| Crystal | Symmetry | Case | Theory | Remark | Work function [eV] | experimental value |
|---|---|---|---|---|---|---|
| Cu(100) with Mo in a quarter of its top layer | - | - | RPBE | the added element's arrangement is assumed | 4.25 | - |
| Ru | P63/mmc | (40-41) surface, unreconstructed, terrace ending in a close pair of planes, vicinal to (10-10), lowest-energy edge termination in PBEsol, whose least coordinated atom is Ru with 8 neighbours | DFT (PBEsol) | not checked against measurements | 4.92 | Ru (hcp, P63/mmc): work function 4.52 eV (photoelectric) |